DFT results

compound  space group  case  expt.  theory  remark  γ_surf [J m-2]
half-Heusler TaFeSb  F-43m  (110) surface, 10.4 Å film  -  PBEsol  -  2.3
beta-Pt2Si  -  (10-10)-oriented surface, 22.5 Å film  -  LDA  doubtful: it includes the strain energy of another functional's geometry  2.1
hexagonal MoP  -  (11-20)-oriented surface, 6.4 Å film  -  PET-OMAD-S (machine-learned potential)  -  2.5
rhombohedral Pb4S3Se  R-3m  (11-20)-oriented surface, 10.7 Å film  -  r2SCAN  doubtful: it includes the strain energy of another functional's geometry  0.5
bcc Fe  Im-3m  (001)-oriented surface, 5.7 Å film  Fe (δ, Im-3m): mean surface energy = 2.08 J/m² (polycrystal)  PBEsol  doubtful: it includes the strain energy of another functional's geometry  3.1
Si2C  Imm2  (100) surface, 4.8 Å film  -  PBE  -  1.8
monoclinic Cd3MgS2Se2  Cm  (010)-oriented surface, 8.4 Å film  -  PET-OMat-S (machine-learned potential)  -  0.3
L12 TiPt3  Pm-3m  (111) surface, 13.5 Å film  -  MEAM (force field)  -  2.2
L12 Ni3Fe  Pm-3m  (111)-oriented surface, 6.0 Å film  -  PBEsol  -  2.4
trigonal ZnSiN2  P3m1  (11-20)-oriented surface, 4.6 Å film  -  PBE  -  1.2
cubic Bi2Au  Fm-3m  (111)-oriented surface, 16.4 Å film  -  MACE-MPA-0 (machine-learned potential)  -  0.3
face-centered cubic Ag  -  (111)-oriented surface, 9.6 Å film  Ag (Fm-3m): mean surface energy = 1.14 J/m² (crystal-vapour)  PET-OMAD-S (machine-learned potential)  -  1.0